Calculations on rock-salt caesium iodide with GW (G0W0 from r2SCAN) yield a calculated band gap of 6.51 eV. Measurements on CsI (phase not stated) find a band gap of 6.2 eV (Tl-activated, approximate).
Calculations on CaPtGaAl2 [I4mm, no. 107] with r²SCAN yield a width of the hyperbolic frequency range of 0.00 eV and an absorptive part ε_2 of the interband dielectric function averaged from 800 to 2500 nm of 25.
Calculations on LiMnAs2O7 [P1, no. 1] with r2SCAN+U shifted to the HSE06 gap yield an optical absorption edge at 1 μm⁻¹ (direct transitions only) of 3.04 eV, a calculated absorption edge offset above E_g of 0.21 eV, an optical absorption edge at 10 μm⁻¹ (direct transitions only) of 4.49 eV, an absorption coefficient at 589 nm from direct transitions of 0.00 per μm and an ideal solar conversion efficiency of a 0.5 micron thick PV cell without phonon-assisted absorption of 3.3 %.
With r2SCAN shifted to the HSE06 gap, we obtain for yttrium dititanate [C2/m, no. 12] an optical absorption edge at 1 μm⁻¹ (direct transitions only) of 5.74 eV, a calculated absorption edge offset above E_g of 0.08 eV, an optical absorption edge at 10 μm⁻¹ (direct transitions only) of 5.81 eV, an absorption coefficient at 589 nm from direct transitions of 0.00 per μm and an ideal solar conversion efficiency of a 0.5 micron thick PV cell without phonon-assisted absorption of 0.0 %.
Calculations on CsFeCr2O8 [P-3, no. 147] with r2SCAN+U yield a ΔE to next VB (same spin) of 0.01 eV.
With r2SCAN+SOC, we obtain for LiLa4AgO8 [Cmmm, no. 65] an energy separation of the spin-split valence bands of 0.00 meV, a linear spin-splitting coefficient for holes of 0.00 eV Å, a spin splitting Δ_CB of 0.00 meV and a SOC-induced spin-splitting parameter α (conduction band) of 0.00 eV Å.
With r²SCAN, we obtain for YbRhAl [Pnma, no. 62] a modulus of elasticity in shear of 36.1 GPa, a Young's modulus of elasticity of 96.7 GPa, a Poisson's ratio of 0.34, a crystal density of 8.98 g/cm3, a bulk modulus −V(∂P/∂V) of 101 GPa and a universal anisotropy index (5G_V/G_R + K_V/K_R − 6) of 0.34.
Calculations on Sr4MgTi3O12 [Im-3m, no. 229] with r²SCAN yield an Im ε_inter at ħω = 0.5 eV of 6.5, an Im ε_inter at ħω = 0.75 eV of 1.7, an Im ε_inter at ħω = 1 eV of 0.67, an Im ε_inter at ħω = 1.25 eV of 0.34, an Im ε_inter at ħω = 1.5 eV of 0.30 and an Im ε_inter at ħω = 2 eV of 0.14.
Calculations on Sc8AsSe4S3 [R-3m, no. 166] with r²SCAN yield a Bader partial charge averaged over Sc sites of 1.61 e, a Bader partial charge averaged over As sites of -1.89 e, a Bader partial charge averaged over Se sites of -1.46 e and a Bader partial charge averaged over S sites of -1.72 e.
With HSE, we obtain for Na3As-type trilithium phosphide a calculated band gap of 1.30 eV.
Calculations on NiRu2Ga3 [Cmmm, no. 65] with r²SCAN yield a modulus of the ruthenium nuclear quadrupole coupling e²Qq/h of 1.64 MHz and a highest nuclear quadrupole resonance frequency of ruthenium of 0.439 MHz.
With r²SCAN, we obtain for Sr2NiIr3Ge4 [P-4m2, no. 115] a slope of ln(magnetic moment) vs. ln(volume) of 2.45 and a bulk modulus −V(∂P/∂V) of 125 GPa.
With r2SCAN+rVV10, we obtain for SrHPO3·H2O [P21/c, no. 14] a slope of E_g versus pressure of 119 meV/GPa, a calculated dE_g/d ln V of -4.92 eV, a calculated change in the smallest direct energy gap per unit volumetric strain of -4.99 eV and a bulk modulus −V(∂P/∂V) of 41.2 GPa.
With r²SCAN, we obtain for Pd2Au5In [Pbam, no. 55] a Fermi-level density of states of 0.25 per eV per atom.
Calculations on Sr3CuFe2O9 [P-3m1] with HSE yield a calculated band gap of 0.00 eV.
Calculations on BaMg3Ga2 [C2/m, no. 12] with r²SCAN yield a real part of the dielectric function at 633 nm of -1.9 and an ε″(633 nm) of 21.